DFT results

interstitial O at the coincidence interface of Si-terminated NiSi2(111) with N-terminated TiN(111), most stable interstitial site, one solute atom per 0.88 nm², matched at 7:12 surface cells, rotated by 10.9°, TiN strained by -2.8% and -2.8%; DFT (r2SCAN) (remark: not checked against measurements; an idealized interface, with no sites tried inside the TiN); segregation energy relative to an interstitial site in bulk NiSi₂ (negative = favourable) -1.76 eV